Simulation summary

DFT (r2SCAN) predicts that O at the asymmetric 104° grain boundary (2 -3 5)/(-1 0 -1) in MnP-type NiSi (lowest-energy configuration found, 3.16 solute atoms/nm²) (remark: not checked against measurements; the solute changed the boundary's structure; may depend on the cell's size) has a segregation energy from its most stable site in bulk NiSi (negative if bound) (mean per solute atom) of -2.78 eV.
B3LYP-D4/C-PCM gives the transition state in the aqueous cleavage of the Ta-O bond of TaO(OH)2-OTaO(OH)2 (a cluster model of Ta2O5) by acid hydrolysis with H3O⁺ (no further explicit waters, etchant at 1 mol/L, hydrolysis; at this point: Ta-O breaks) a Ta-O distance (bond to the leaving group) of 3.010 Å and a magnitude of the imaginary frequency of 112 cm-1.
r²SCAN+rVV10 gives a slab model of the orthorhombic Pca21 HfO2 (111) surface (free-standing, 5 cation layers) (polar axis along c, 3 NH3 adsorbed on each surface per 45 Å² cell) (remark: not checked against measurements) a mean bond length of O bound to 4 cations (at the polarization's positive face) of 2.19 Å and a mean Bader charge of O bound to 4 cations (at the polarization's positive face) of -1.35 e.
vdW-DF2 gives adsorbed BH3 on bare Cu(111) (1.14 intact molecules per nm²) a shortest bond from adsorbate B to surface Cu of 2.29 Å.
optB88-vdW//r²SCAN+rVV10 gives the reaction BuNH2 → C4H10N* + H* (by C-H scission, on the surface's metal atoms; BuNH2 = butylamine) on bare TiN(100) (1.16 nm² cell) (remark: not checked against measurements) a reaction energy (from the separated reactants to the adsorbed products) of -0.57 eV.
r²SCAN on HSE06 geometries gives B on C's site next to a vacancy of C in C [Fd-3m] (charge -1, spin 1, about C3v symmetry, nucleus: C with 4 C at 1.50 to 1.55 Å, 1.5 Å from the atom with the most spin, mean of 6 alike) a net spin on the atom (in its Voronoi cell) of 0.000 electrons.
DFT (r2SCAN) predicts that cleavage through a sheet of Si on Pt sites in the (111) plane of Pt [Fm-3m] (3.72 Si per nm² or 1 per 4 primitive cells of the plane, neutral cell, cut between atomic planes 2.27 Å apart) (remark: a lower, probably false magnetic state was set aside) has a rigid separation energy (rigidly separated, far apart) of 3.568 J/m².
B2GP-PLYP-D3(BJ)//ωB97X-D3(BJ) gives the gas-phase dissociative ionization e⁻ + AlHMe → AlH⁺ + CH3 + 2 e⁻ (remark: not checked against measurements) a thermochemical threshold energy at 0 K of 10.05 eV.
DFT (r2SCAN) gives an O vacancy holding one H (charge 0; as H on metal; the missing O was bonded to 3 In and 1 Zn; nearest metals Zn at 1.9 Å, In at 2.5 Å, Zn at 2.6 Å, In at 2.6 Å and In at 2.8 Å) in a-In–Ga–Zn–O with cation ratio In:Ga:Zn = 5:1:6 (remark: not checked against measurements; a learned potential made the glass; the structure isn't a minimum in HSE06; it may ionize in a larger cell; this form is never the stable one in HSE06) a standard deviation of the whole ESR pattern from In, Ga and H hyperfine splittings of 293.4 mT, a standard deviation of the whole ESR pattern from In, Ga and H hyperfine splittings (without the nucleus that adds most) of 44.0 mT and a participation ratio of the spin (as a share of a cell of about 160 atoms) of 0.099.
ωB97M-V//ωB97X-D3(BJ) predicts that gaseous HOCH2CH2OH (name: ethylene glycol) has a O 2p share of the orbital emptied by vertical ionization of 70 %, a C 2p share of the orbital emptied by vertical ionization of 15 %, a H 1s share of the orbital emptied by vertical ionization of 12 % and a root-mean-square radius of the orbital emptied by vertical ionization of 1.4 Å.
RPBE//r²SCAN+rVV10 predicts that initially clean amorphous InGaZnO4 after adsorption of 12.0 HCl/nm² (A = 1.16 nm² per surface cell) (remark: a rebuilt layer, which a real surface needn't reach; one patch of a glass that a learned potential made) has a shift of the vacuum level from the unmodified surface (against the potential deep in the slab) of 0.51 eV.
B2GP-PLYP-D3(BJ)//ωB97X-D3(BJ) gives the gas-phase dissociative ionization e⁻ + PMe2(NCO) → PMe2⁺ + NCO + 2 e⁻ (remark: not checked against measurements) a thermochemical threshold energy at 0 K of 11.87 eV.
hybrid DFT (HSE06) predicts that Si dangling bond (two Si and one O back bonds) near the interface of HfO2 on Si(001) with a SiO2 interlayer (0.6 Å into the Si from interface 1, the upper (001) face of Si against SiO2, total charge +1, reaction: Si-H + H in a bond of the channel → bare Si + H2) (remark: one path at one site in one model; this method missed its lab check) has a reverse barrier of 0.72 eV.
ωB97M-V/C-PCM//B3LYP-D4 gives the aqueous cleavage of the Si-N bond of SiCl(OH)2-NHSiH3 (a cluster model of nitride with leftover Cl) by HF (with 3 extra explicit water molecules and 1 M etchant, via an associative route) (remark: this method missed its lab check; the change with temperature is unreliable; ωB97M-V's Si-N barriers are far below those from measured etch rates) a log10 of the Eyring rate per bond in s⁻¹ (80 °C, 1 mol/L of etchant) of 3.8.
r²SCAN+rVV10 gives the etch step *AlF2 + *O + HF(g) + H2O(g) → *AlF2-F + *O-H + H2O(g) (HF splitting its H-F bond over AlF2 and O, with H2O as the proton's relay) on amorphous Al2O3 with 7.2 F per nm² (at a site with one Al that starts bonded to F at 1.65, F at 1.72, O at 1.79 and O at 1.82 Å, 1.11 nm² cell) (remark: one patch of a glass that a learned potential made; one site of one small amorphous model; the surface is metastable, as it has a lower form) a calculated gap of the thin slab with its surface states (before the step) of 4.48 eV.
r²SCAN-D4//ωB97X-D3(BJ) predicts that the gas-phase dissociative electron attachment e⁻ + SiF2(NHtBu) → SiF(NHtBu) + F⁻ (remark: not checked against measurements) has a thermochemical threshold energy at 0 K of 1.50 eV.
r²SCAN+rVV10 predicts that the reaction Si-O + NH3 → Si-NH2 + H-O of one molecule with one Si-O bond in carbon-doped oxide (SiCOH) with one CH3 for every three Si (amorphous Si30C10O55H30 model) (for cleavage of one 1.62 Å bond selected for a low transition-state energy, where the attacked Si has 4 O neighbors and the departing O has 2 Si neighbors, with an Si–O–Si angle of 122°) (remark: this method missed its lab check on reaction energies; the glass is a bond-switching model) has a free energy of reaction (each gas at 1 bar, 25 °C) of 0.71 eV, a free energy of reaction (each gas at 1 bar, 400 °C) of 1.32 eV and a free energy of reaction (each gas at 1 bar, 900 °C) of 2.07 eV.
PBE0-D3(BJ)//ωB97X-D3(BJ) gives the removal of one hydrogen atom from an isolated SiH2(OH)2 molecule to leave SiH(OH)2 (remark: not checked against measurements) a bond dissociation energy at 0 K of 3.81 eV.
RPBE//rev-vdW-DF2 gives CH3C(O)CHCHCHC adsorbed on the Ru(0001) surface (remark: the same calculation in rev-vdW-DF2 missed its lab check) a formation energy (against CH4(g), H2O(g) and H2(g)) of 7.20 eV.
harmonic transition-state theory on r²SCAN+rVV10//rev-vdW-DF2 gives CH3CH(CH2)CH3(ads) → CH3C(CH2)CH3(ads) + H(ads) on Al-terminated Al3Ta(110) (remark: the same calculation in rev-vdW-DF2 missed its lab check on barriers) a log10 of the forward rate constant in s⁻¹ (200 °C) of 3.7, a log10 of the forward rate constant in s⁻¹ (300 °C) of 5.4, a log10 of the forward rate constant in s⁻¹ (400 °C) of 6.6 and a log10 of the backward rate constant in s⁻¹ (300 °C, per site at unit coverages) of 9.9.
transition-state theory on r²SCAN+rVV10 predicts that the reaction N-H* + MoCl5 → N-MoCl4* + HCl at a full inhibitor layer of 2,2,6,6-tetramethyl-3,5-heptanedione (enol) (bound by Hthd + NH2* → C11H19O2* + NH3; 1.7 per nm²) on amorphous Si3N4, surface groups: 4.3 NH2/nm² + 4.3 NH/nm² (lateral cell area 1.16 nm², under 10 Pa of gas) (remark: not checked against measurements; a higher saddle may lie on the way; from a constrained structure, not a true saddle; its edge-sharing tetrahedra may be unusually reactive; its electronic state is in doubt; one patch of a glass that a learned potential made; the slab has a lower form; with estimated vibrations) has a Arrhenius activation energy of the reaction from the adsorbed state (400 °C) of 1.66 eV, a log10 of the prefactor of the reaction from the adsorbed state in s⁻¹ (400 °C) of 10.5 and a log10 of the rate constant of the reaction from the adsorbed state in s⁻¹ (400 °C) of -1.9.
DFT (r2SCAN) gives an O atom (bonded to 1 Ga and 2 Zn; 2.60 Å from the defect) at interstitial H (charge -1; as H on metal; nearest metals Ga at 1.6 Å, Zn at 1.9 Å, Zn at 2.6 Å, Ga at 2.7 Å and Ga at 3.1 Å) in a-In–Ga–Zn–O with cation ratio In:Ga:Zn = 1:3:6 (remark: such values missed their lab check; a learned potential made the glass; usually not the lowest form at this charge) a quadrupole coupling C_Q of ¹⁷O of 3.10 MHz and a field-gradient asymmetry η of 0.35.
DFT (r2SCAN) predicts that polar orthorhombic (Pca21) ZrO2 with Gd on 12.5% of the cation sites, Ti on 6.25% of the cation sites and compensating vacancies on 3.12% of the O sites (stress-free, one quasi-random Zr26Gd4Ti2O62 cell, single domain, axis 1 the long one and 3 along the polarization as counted from fluorite) (remark: not checked against measurements; the polar phase is strongly distorted) has an elastic constant C44 of 70 GPa, an elastic constant C55 of 61 GPa and an elastic constant C66 of 80 GPa.
a mean-field microkinetic model on optB88-vdW//rev-vdW-DF2 (worse than guessing on published processes) gives the thermal ALD cycle Mo(CH2CHCH2)4 / purge / (CH3)2NNH2 / purge for Mo on Mo(110) (doses: 10 Pa for 2 s then 100 Pa for 10 s, with 5 s purges) (remark: this model missed its lab check; the precursor already loosens a ligand as it lands; the model has no sink for the precursor's carbon, so any that stays limits growth; saturation is unsure, as dense layers rebuild the surface; no growth of Mo, with solid C favoured; that may be false, as this functional puts deposition too far uphill) a net Mo growth per cycle (100 °C) of 0.00 atoms/nm², a net Mo growth per cycle (200 °C) of 0.00 atoms/nm², a net Mo growth per cycle (300 °C) of 0.00 atoms/nm² and a net Mo growth per cycle (400 °C) of 0.00 atoms/nm².